Sr₂InSi (Amm2) was studied in revTPSS, where its volume equals 31.7 Å³/atom.
Ag₄PtAu (P3̄m1) (2 + 2 superlattice) was studied in PET-MAD-S 1.6 (machine-learned potential), where its volume equals 17.0 Å³/atom.